{"compound": "Cr₃RuZr₂", "space_group": "Cmcm", "method": "r2SCAN", "m(Zr) [Bohr magnetons]": -0.18, "m(Ru) [Bohr magnetons]": 0.03}
{"compound": "CrV₂W", "space_group": "Immm", "method": "r2SCAN", "ε_2^inter(3 eV)": 24, "ε_2^inter(5 eV)": 16}
{"compound": "GdO₂TeY", "space_group": "I4mm", "method": "r2SCAN", "mean atomic volume [A^3/atom]": 19.5}
{"compound": "Y13Ru2", "space_group": "P-1", "method": "r2SCAN", "nearest-neighbour Y–Ru distance [Å]": 2.70, "first-neighbor distance r(Y–Y) [Å]": 3.56}
{"compound": "CoKO₈S₂", "space_group": "C2/m", "method": "r2SCAN+U", "average partial charge on potassium by Bader partitioning [e]": 0.91, "average partial charge on cobalt by Bader partitioning [e]": 1.87, "average partial charge on sulfur by Bader partitioning [e]": 4.09, "average partial charge on oxygen by Bader partitioning [e]": -1.37}
{"compound": "delafossite AgAlO2", "space_group": "R-3m", "method": "r2SCAN", "electric field gradient V_zz at Ag [×10²¹ V/m²]": -17.0, "asymmetry parameter η of the Ag EFG tensor": 0.00, "electric field gradient V_zz at Al [×10²¹ V/m²]": 1.10, "asymmetry parameter η of the Al EFG tensor": 0.00, "absolute value of the nuclear quadrupole coupling constant of aluminum [MHz]": 3.90, "highest ν_NQR(Al) [MHz]": 1.17}
{"compound": "Sc2Cu4Ga3Al", "space_group": "P-4m2", "method": "r2SCAN", "Ga 4p electron count per atom (filled states)": 2.7, "centroid of the occupied Ga 4p PDOS (E_F = 0) [eV]": -2.94, "Al 3p electron count per atom (filled states)": 2.5, "centroid of the occupied Al 3p PDOS (E_F = 0) [eV]": -3.55}
{"compound": "Y3Sc4Rh4", "space_group": "Immm", "method": "r2SCAN", "remark": "metallic, and in good metals electrons carry most of the heat", "B/G ratio": 3.88, "longitudinal wave velocity [km/s]": 4.56, "speed of sound (transverse waves) [km/s]": 2.00, "average sound velocity [km/s]": 2.26, "Debye temp. [K]": 242, "minimum lattice thermal conductivity [W m-1 K-1]": 0.62}
{"compound": "AuNb4P2S20", "space_group": "C2/c", "method": "r2SCAN+rVV10", "average partial charge on gold by Bader partitioning [e]": 0.17, "average partial charge on niobium by Bader partitioning [e]": 1.78, "average partial charge on phosphorus by Bader partitioning [e]": 1.65, "average partial charge on sulfur by Bader partitioning [e]": -0.53}
{"compound": "Co₇NiSi₁₆", "space_group": "Fm3̄m", "method": "r2SCAN", "bare plasma frequency ω_pl [eV]": 5.73, "root-mean-square Fermi velocity [×10⁵ m/s]": 7.56, "product of electrical resistivity ρ and carrier mean free path λ [×10⁻¹⁶ Ω m²]": 11.8}
{"compound": "B₃CaCrO₇", "space_group": "Cmme", "method": "r2SCAN+U", "m(Cr) [Bohr magnetons]": 2.41}
{"compound": "La₂MgO₆V", "space_group": "P2₁/c", "method": "r2SCAN+U", "O 2p electron count per atom (filled states)": 4.9, "O 2p-band center vs. VBM (occupied states) [eV]": -3.41}
{"compound": "Li₃O₈PtSc₃", "space_group": "R3̄m", "method": "r2SCAN", "nearest-neighbour Pt–O distance [Å]": 2.04, "nearest-neighbour Sc–O distance [Å]": 2.09, "nearest-neighbour Li–O distance [Å]": 2.19}
{"compound": "Br₂Cl₅Cs₃Mn₂", "space_group": "I4/mmm", "method": "r2SCAN+U+rVV10", "absolute value of the nuclear quadrupole coupling constant of bromine [MHz]": 95.9, "highest ν_NQR(Br) [MHz]": 47.9}
{"compound": "In₃Se₂", "space_group": "R3̄m", "method": "r2SCAN+rVV10", "elastic constant C11 [GPa]": 71.7, "elastic constant C12 [GPa]": 27.4, "elastic constant C13 [GPa]": 30.9, "elastic constant C33 [GPa]": 54.3, "elastic constant C44 [GPa]": 29.7, "elastic constant C14 [GPa]": -11.9}
{"compound": "BeNa₂S₄Ti", "space_group": "I4̄", "method": "r2SCAN", "density-of-states mass of conduction electrons [mₑ]": 1.9, "CB effective density of states at room temperature [cm^-3]": 6.6e+19, "spacing of the two lowest CBs [eV]": 0.30, "m_h* [mₑ]": 3.4, "density of states effective mass of holes [mₑ]": 12, "300 K effective density of valence-band states N_V [cm^-3]": 1.1e+21}
{"compound": "PPdSc", "space_group": "Pnma", "method": "r2SCAN", "reflectance at 450 nm [%]": 48, "reflectance at 550 nm [%]": 51, "reflectance at 633 nm [%]": 51, "reflectance at 650 nm [%]": 51}
{"compound": "Cu₄Ga₃La₂Zn", "space_group": "P4̄m2", "method": "r2SCAN", "ΔH_f [eV per atom]": -0.42}
{"compound": "AmAu₄", "space_group": "I4/mmm", "method": "r2SCAN", "first-neighbor distance r(Au–Au) [Å]": 2.66, "nearest-neighbour Am–Au distance [Å]": 3.13}
{"compound": "BiLa₂NaO₆", "space_group": "P2₁/c", "method": "HSE06", "calculated smallest valence-to-conduction band separation at the same k-point [eV]": 4.12, "calculated fundamental gap including spin–orbit effects [eV]": 3.98, "calculated smallest direct gap including spin–orbit coupling (SOC) [eV]": 4.14}
{"compound": "In₂O₆Rb₃Tl", "space_group": "C2/m", "method": "r2SCAN", "valence-band separation E_v1 − E_v2 [eV]": 0.00}
{"compound": "La6CoZnIn2", "space_group": "R-3", "method": "r2SCAN", "electric field gradient V_zz at La [×10²¹ V/m²]": -8.91, "asymmetry parameter η of the La EFG tensor": 0.14, "absolute value of the nuclear quadrupole coupling constant of lanthanum [MHz]": 44.4, "highest ν_NQR(La) [MHz]": 9.50, "electric field gradient V_zz at Co [×10²¹ V/m²]": -0.15, "asymmetry parameter η of the Co EFG tensor": 0.00}
{"compound": "Y6SiAs2Te3", "space_group": "C2/m", "method": "r2SCAN+rVV10", "reflectance at 450 nm [%]": 32, "reflectance at 550 nm [%]": 31, "reflectance at 633 nm [%]": 30, "reflectance at 650 nm [%]": 31}
{"compound": "SiV₂", "space_group": "Pnma", "method": "r2SCAN", "average partial charge on vanadium by Bader partitioning [e]": 0.73, "average partial charge on silicon by Bader partitioning [e]": -1.46}